- TiSiSe (space group P4/nmm, tetragonal): r²SCAN heat of formation -0.94 eV per atom
- Pt<sub>3</sub>Sc<sub>2</sub> (space group Fdd2, orthorhombic): r²SCAN heat of formation -1.19 eV per atom
- Pd<sub>8</sub>GeBi<sub>2</sub> (space group Immm, orthorhombic): r²SCAN heat of formation -0.27 eV per atom
- TiV4Mo5 (space group P4/mmm): r²SCAN heat of formation -0.10 eV per atom
- La<sub>4</sub>SI<sub>5</sub> (space group C2/m, monoclinic): r2SCAN+rVV10 heat of formation -1.77 eV per atom
- GaKGe (space group P-6m2, hexagonal): r²SCAN heat of formation -0.29 eV per atom
- IrMn<sub>3</sub>Hf<sub>4</sub> (space group Pmmm, orthorhombic): r²SCAN heat of formation -0.28 eV per atom
- GaNi<sub>4</sub>Nb (space group C2/m, monoclinic): r²SCAN heat of formation -0.24 eV per atom
- NiAgTe<sub>4</sub> (space group P2/m, monoclinic): r2SCAN+rVV10 heat of formation -0.10 eV per atom
- La<sub>3</sub>PS<sub>6</sub> (space group Cmc2<sub>1</sub>, orthorhombic): r2SCAN+rVV10 heat of formation -1.89 eV per atom
- LaFeGa4 (space group Cmcm): r²SCAN heat of formation -0.38 eV per atom
- Fe6Pd12Cu (space group R-3): r²SCAN heat of formation -0.12 eV per atom
- TmKSiS<sub>4</sub> (space group P2<sub>1</sub>, monoclinic): r²SCAN heat of formation -1.64 eV per atom
- ScCeRb<sub>2</sub>Se<sub>4</sub> (space group P2/m, monoclinic): r2SCAN+rVV10 heat of formation -1.91 eV per atom
- Sr8Fe3N8 (space group C2/m): r²SCAN heat of formation -0.78 eV per atom
- La<sub>4</sub>GeSeS<sub>2</sub> (space group P2/m, monoclinic): r2SCAN+rVV10 heat of formation -2.09 eV per atom